Calculated properties

| Compound | Symmetry | System | Theory | Work function [eV] |
|---|---|---|---|---|
| MgRu2Ga2 | P4/mbm | (110) surface plane, terminated by 2 Mg, with Ru beneath | DFT (r2SCAN) | 3.16 |
| DyCd3 | Cmcm | (010) surface plane, Cd-terminated, with Dy beneath | DFT (r2SCAN) | 3.53 |
| YRh2Si2 | I4/mmm | (001) surface, ending in Si over 2 Rh | DFT (r2SCAN) | 4.69 |
| ZrIn2 | I41/amd | (116) surface plane, ZrIn2-terminated, with ZrIn2 beneath | DFT (r2SCAN) | 4.21 |
| PdAsSe | P213 | (100) surface plane, AsSe-terminated, with Pd beneath | DFT (r2SCAN) | 5.04 |
| Sc2Cu2Zn3 | C2/m | (001) surface plane, Zn-terminated, with Zn beneath | DFT (r2SCAN) | 4.21 |
| Hg3Bi4Sb2 | P-1 | (001) surface plane, Sb-terminated, with Hg2Bi3 beneath | r²SCAN+rVV10 | 4.09 |
| HoZn2 | Imma | (001) surface plane, terminated by 2 Zn, with Ho beneath | DFT (r2SCAN) | 4.13 |
| ZrCuGa | P63/mmc | (0001) surface plane, terminated by a half layer of Zr, with CuGa beneath | DFT (r2SCAN) | 2.88 |
| Sc2Co3Ir | R-3m | (10-11) surface plane, terminated by a half layer of Co, with Sc beneath | DFT (r2SCAN) | 3.09 |
| C15 NbCr2 | Fd-3m | (111) surface, ending in half a plane of Cr over Nb | DFT (r2SCAN) | 3.27 |
| PrAs | Fm-3m | (111) surface, ending in half a plane of Pr over As | r²SCAN+rVV10 | 1.84 |
| Ti8Al4CN3 | P-3m1 | (10-11) surface, ending in Ti over Al, Ti, C, Ti, Al, N and Ti | DFT (r2SCAN) | 3.61 |
| WMo2O8 | P-3m1 | (0001) surface plane, O-terminated, with Mo beneath | r²SCAN+rVV10 | 5.86 |
| Cu2HgSnSe3S | Cm | (110) surface, ending in Hg over Se | DFT (r2SCAN) | 5.39 |
| Ni3PdSi4 | Pmm2 | (120) surface plane, Ni3PdSi4-terminated, with Ni3PdSi4 beneath | DFT (r2SCAN) | 4.79 |
| Ti6Si2P | P-62m | (0001) surface plane, Ti3Si2-terminated, with Ti3P beneath | DFT (r2SCAN) | 3.91 |
| Y3Ru4Ge13 | Pm-3n | (100) surface plane, Y2Ge5-terminated, with 2 Ge beneath | DFT (r2SCAN) | 3.97 |
| GeSi7 | P-43m | (110) surface plane, terminated by 4 Si, with GeSi3 beneath | DFT (r2SCAN) | 5.15 |
| LaZn5 | P6/mmm | (10-11) surface plane, terminated by a half layer of Zn, with Zn and Zn beneath | DFT (r2SCAN) | 4.16 |
| Cu3TeS3Cl | R3m | (11-20) surface plane, CuTeSCl-terminated, with Cu beneath | DFT (r2SCAN) | 5.48 |
| CaAs | P-62m | (0001) surface plane, As-terminated, with 3 Ca beneath | r²SCAN+rVV10 | 3.19 |
| Magnéli phase V8O15 | - | (1-10) surface plane, terminated by a half layer of O, with a half layer of V, 2 O, V, a half layer of O and O beneath | DFT (r2SCAN) | 5.63 |
| Y3Ge7 | Cmmm | (001) surface plane, terminated by 4 Ge (out of 5 Ge), with Y3Ge2 beneath | DFT (r2SCAN) | 4.77 |